Simulation summary

## ThCr2Ge2 in I4/mmm
PBEsol results
energy of formation: -0.36 eV per atom

## Hf2Nb2B3 in C2/m
PET-MAD-S 1.6 (machine-learned potential) results
energy of formation: -0.49 eV per atom

## Mg5HgSSe5 in R3
AM05 results
remark: doubtful: it includes the strain energy of another functional's geometry
energy of formation: -1.05 eV per atom

## BaPb4Te5 in Immm
r2SCAN results
energy of formation: -0.81 eV per atom

## Ba2NiO3F in P4/nmm
r2SCAN+rVV10 results
energy of formation: -2.60 eV per atom

## Ta2IrAl5 in C2/m
PET-OMat-S (machine-learned potential) results
energy of formation: -0.27 eV per atom

## ZrRu2N in P4/nmm
PBEsol results
energy of formation: -0.69 eV per atom

## cubic perovskite lanthanum titanium trioxide
r2SCAN results
energy of formation: -3.52 eV per atom